First-principles data

Crystal; Space group; Case; Functional; Remark; Result; expt.
orthorhombic FeB (100); Cmcm; thickness t = 8.5 Å; DFT-r2SCAN; doubtful; vacuum work function 4.47 eV; FeB (Pnma): work function 3.6 eV
trigonal InGeTe3; P-31m; ultrathin sheet, 2L; SG4; -; conduction band minimum below the vacuum level 4.39 eV; -
trigonal Ca2PbBr6 (10-10); P-31m; thickness t = 12.6 Å; HSE12; -; valence band maximum below the vacuum level 7.32 eV; -
Ca3Ga3Si2TaO14; P321; N substituting for O (next to 1 Ga and 1 Si), 1 in 28; DFT-HSE06; doubtful: it includes the strain energy of another functional's geometry; substitutional energy 5.24 eV; -
Pb6STe5; P-1; Ga substituting for Pb (next to 1 S and 5 Te), 1 in 12; DFT-PBEsol; -; substitutional energy 0.71 eV; -
tetragonal Cs2NaFeBr6; I4/mmm; barium dopant on a cesium site (Ba_Cs), site fraction 1/6; DFT-r2SCAN; not the ground state; "net spin magnetization integrated over the cell 14 μ_B; largest atomic spin magnetic moment 3.978 μ_B"; -
CuPN2; I-42d; In substituting for Cu, 12.5% In; PBE0; -; "calculated width of the largest electronic gap close to EF 1.700 eV; calculated energy gap between occupied and unoccupied states 1.432 eV"; -
tetragonal HfIr8 (110); I4/mmm; thickness t = 11.6 Å; DFT-r2SCAN; -; vacuum work function 5.24 eV; -